Compound  Symmetry  Functional  Result
Ra2MnNpO6  Fm-3m  r²SCAN+U  Np–O nearest-neighbor distance 2.08 Å; Mn–O nearest-neighbor distance 2.18 Å; Ra–O nearest-neighbor distance 3.02 Å
Cs2BiCu3F12  R-3m  r²SCAN  Cu–F nearest-neighbor distance 1.92 Å; Bi–F nearest-neighbor distance 2.29 Å; Cs–F nearest-neighbor distance 3.08 Å
La6GeAs3Cl2  C2/m  r²SCAN+rVV10  La–As nearest-neighbor distance 2.99 Å; La–Ge nearest-neighbor distance 3.03 Å; La–Cl nearest-neighbor distance 3.12 Å
HoRu2Si2  I4/mmm  r²SCAN  Ru–Si nearest-neighbor distance 2.36 Å; Ho–Ru nearest-neighbor distance 3.15 Å
KYbP3O9  P-6c2  r²SCAN  P–O nearest-neighbor distance 1.49 Å; Yb–O nearest-neighbor distance 2.35 Å; K–O nearest-neighbor distance 2.79 Å
LaCuZnGe2  I-4m2  r²SCAN  Cu–Ge nearest-neighbor distance 2.51 Å; Zn–Ge nearest-neighbor distance 2.51 Å; La–Ge nearest-neighbor distance 3.27 Å
CaY4Pt5  P4/mmm  r²SCAN  Y–Pt nearest-neighbor distance 2.93 Å; Ca–Pt nearest-neighbor distance 3.11 Å
MoRh4Pt3  I4/mmm  r²SCAN  Mo–Rh nearest-neighbor distance 2.68 Å; Rh–Pt nearest-neighbor distance 2.68 Å
Ca2In4Bi3  C2/m  r²SCAN+rVV10  closest In–In contact distance 3.03 Å; In–Bi nearest-neighbor distance 3.22 Å; Ca–Bi nearest-neighbor distance 3.23 Å
LiCu3S2  Ibam  r²SCAN  Cu–S nearest-neighbor distance 2.14 Å; Li–S nearest-neighbor distance 2.43 Å
RbTlPtF6  P312  r²SCAN  Pt–F nearest-neighbor distance 1.95 Å; Tl–F nearest-neighbor distance 2.72 Å; Rb–F nearest-neighbor distance 2.87 Å
SrEuTe2  R-3m  r²SCAN+rVV10  Eu–Te nearest-neighbor distance 3.28 Å; Sr–Te nearest-neighbor distance 3.32 Å
La9YIn2  P4/mmm  r²SCAN  La–In nearest-neighbor distance 3.59 Å; closest La–La contact distance 3.60 Å; La–Y nearest-neighbor distance 3.64 Å
La3Zn2Ge4  C2/m  r²SCAN  Zn–Ge nearest-neighbor distance 2.49 Å; closest Ge–Ge contact distance 2.59 Å; La–Ge nearest-neighbor distance 3.06 Å
Cu4HfTe4  I-42m  r²SCAN+rVV10  Cu–Te nearest-neighbor distance 2.57 Å; Hf–Te nearest-neighbor distance 2.72 Å
La4Ga3Si  Pmm2  r²SCAN  Ga–Si nearest-neighbor distance 2.59 Å; closest Ga–Ga contact distance 2.61 Å; La–Ga nearest-neighbor distance 3.21 Å; La–Si nearest-neighbor distance 3.22 Å